Computed values

Crystal	Symmetry	Case	Method	Remark	Result
La4CSe3	P2/c	-	DFT-r2SCAN	-	a-axis length 7.421 angstrom; unit cell dimension b 8.504 angstrom; cell length c 7.224 angstrom
Ca2Ir4ZnGa3	P-4m2	neutral Ga vacancy (4-fold site), 30-atom cell	DFT-PBEsol	-	mean outward NN displacement Δr around the defect -0.779 angstrom; largest host-atom relaxation distance 0.788 angstrom
MgCd5STe5	P3m1	neutral Cd-on-Te antisite (site 1 of 5), 36-atom cell	r2SCAN+D3(BJ)	doubtful: the moment doesn't fit the electron count, so bands are partly filled on this k-mesh	cell spin magnetic moment 0.667 μ_B; maximum site-projected spin moment 0.114 μ_B
Ni4CuSe8	F-43m	-	DFT-HSE06	doubtful: it includes the strain energy of another functional's geometry	heat of formation -0.31 eV atom⁻¹
(10$\bar{1}$0)-oriented Sc$_{8}$Te surface	P$\bar{6}$2m, no. 189	21.7 Å film	vdW-DF2	doubtful: it includes the strain energy of another functional's geometry	surface energy 1.24 J/m^2
La3P2	R-3m	(11-20) surface, 6.2 Å film	DFT-HSE06	-	work function φ 2.80 eV
ordered Sc$_{3}$SiTe$_{1.5}$Se$_{0.5}$	P$\bar{1}$, no. 2	-	DFT-r2SCAN	-	a-axis length 3.985 angstrom; unit cell dimension b 8.123 angstrom; cell length c 9.039 angstrom
hexagonal perovskite barium nickelate	-	Be dopant on an O site (Be_O), 1 in 18	MS-PBEl	-	cell spin magnetic moment 2 μ_B; maximum site-projected spin moment 0.483 μ_B
ZrBi	P4/nmm, no. 129	-	optB88-vdW	-	electronic density of states near the Fermi level (within about 0.4 eV) 0.580 states/eV per atom
Sr$_{2}$Zr$_{2}$Sb$_{2}$OF$_{2}$	I4/mmm, no. 139	-	SevenNet-0 (machine-learned potential)	-	single-crystal elastic constant C44 28.99 GPa; Voigt-Reuss-Hill Poisson ratio ν$_{VRH}$ 0.314; longitudinal sound speed in the polycrystalline material 4.544 km s⁻¹; shear sound speed (polycrystalline) 2.367 km s⁻¹; Debye temperature (elastic) 284.7 K
(11$\bar{2}$0)-oriented ordered In$_{0.5}$Al$_{0.5}$As$_{0.5}$Sb$_{0.5}$ surface	R3m, no. 160	10.8 Å film	DFT (LDA)	-	electron affinity 4.28 eV
Mg$_{3}$Zn$_{2}$CdS$_{3}$Se$_{3}$	Cm, no. 8	-	DFT-PBEsol	-	hole eff. mass (directional harmonic avg.) 0.434 m₀; ΔH$_{mix}$ relative to MgZnSSe (Cm) and MgCdSSe (Cm) 5.921 meV per atom